Computed values

- Pd2PtAgAu4 (P4/mmm): r2SCAN nearest neighbours (Pd–Au) 2.84 Å, nearest neighbours (Pt–Au) 2.84 Å, nearest neighbours (Pd–Ag) 2.86 Å
- NiRuP (F-43m): r2SCAN nearest neighbours (Ni–P) 2.31 Å, nearest neighbours (Ru–P) 2.31 Å
- Ti2P (Pnma): r2SCAN nearest neighbours (Ti–P) 2.45 Å
- KAt (Fm-3m): r2SCAN+rVV10 nearest neighbours (K–At) 3.59 Å
- AlPS4 (P-1): r2SCAN+rVV10 nearest neighbours (P–S) 2.01 Å, nearest neighbours (Al–S) 2.39 Å
- Sc4NiRu2In (R-3m): r2SCAN nearest neighbours (Sc–Ni) 2.66 Å, nearest neighbours (Sc–Ru) 2.73 Å, nearest neighbours (Sc–In) 2.89 Å
- Y3Mg2Au3Sn (Amm2): r2SCAN nearest neighbours (Mg–Au) 2.75 Å, nearest neighbours (Au–Sn) 2.93 Å, nearest neighbours (Y–Au) 2.99 Å
- NaAg2YF6 (C2/m): r2SCAN nearest neighbours (Y–F) 2.17 Å, nearest neighbours (Na–F) 2.24 Å, nearest neighbours (Ag–F) 2.28 Å